Calculations on Rb substituting for Cs in Cs2NaCeCl6 in Fm-3m (1 in 8) with DFT (r2SCAN) yield a net magnetic moment of the simulation cell (spin only) of 4 Bohr magnetons and a maximum local spin moment of 0.989 Bohr magnetons.
Calculations on Cl substituting for O (ClO) (4-fold site) in Na4MoN2O2 in P-1 (1 out of 8) with DFT-LDA yield a net magnetic moment of the simulation cell (spin only) of 1 Bohr magnetons and a maximum local spin moment of 0.567 Bohr magnetons.
With r²SCAN+rVV10, we obtain for Al substituting for Pt (7-fold site) in Nb4Pt5Sn5 in P1 (1 in 10) a net magnetic moment of the simulation cell (spin only) of 1 Bohr magnetons and a maximum local spin moment of 0.440 Bohr magnetons.
With DFT (PBEsol), we obtain for a neutral Cs vacancy (VCs) in CsH2N in P1 (52-atom supercell) a net magnetic moment of the simulation cell (spin only) of 1 Bohr magnetons.
With rVV10, we obtain for Ir substituting for Nb in monoclinic AlNbO4 in C2/m (16.7% Ir) a net magnetic moment of the simulation cell (spin only) of 2.004 Bohr magnetons and a maximum local spin moment of 1.027 Bohr magnetons.
Calculations on Zn substituting for Ga (ZnGa) in In6Ga2PtO8 in Fm-3m (1 out of 4) with r²SCAN+rVV10 yield a net magnetic moment of the simulation cell (spin only) of 1 Bohr magnetons and a maximum local spin moment of 0.037 Bohr magnetons.
Calculations on P substituting for Zn (PZn) in ZnN6 in C2 (with 12.5% phosphorus) with PBEsol+D3(BJ) yield a net magnetic moment of the simulation cell (spin only) of 1 Bohr magnetons and a maximum local spin moment of 0.251 Bohr magnetons.
Calculations on As substituting for S (AsS) (5-fold site) in SrSnS3 in Cmcm (1 out of 18) with r²SCAN+rVV10 yield a net magnetic moment of the simulation cell (spin only) of 1 Bohr magnetons and a maximum local spin moment of 0.492 Bohr magnetons.